- orthorhombic cesium lead chloride (Pnma, orthorhombic), ion: Cl, by: vacancy: the learned potential PET-MAD (on structures that it relaxed and DFT didn't) Cl vacancy migration barrier from a machine-learned potential 0.26 eV, MLIP migration energy for three-dimensional vacancy-mediated Cl diffusion 0.29 eV